DFT results

Formula, Space group, Case, Theory, Remark, Formation energy [eV]
Pd₂In, C2/m, "neutral V_Pd defect (next to 6 In and 6 Pd), 36-atom cell, Pd-rich", HSE06, doubtful: it includes the strain energy of another functional's geometry, 1.66
Zr₂Sn₂S₃Se₅, P3m1, "neutral V_Se defect (site 5 of 5), 36-atom cell, from the pure elements", SevenNet-l3i5 (machine-learned potential), doubtful: it includes the strain energy of another functional's geometry, 2.44
YScO3, R-3, "neutral Sc vacancy, 40-atom cell, from the pure elements", SevenNet-0 (machine-learned potential), -, 13.07
Sc₃AlO₆, C2/m, "neutral Al_Sc defect (6-fold site), 40-atom cell, from the pure elements", r2SCAN+rVV10, doubtful: it includes the strain energy of another functional's geometry, 1.32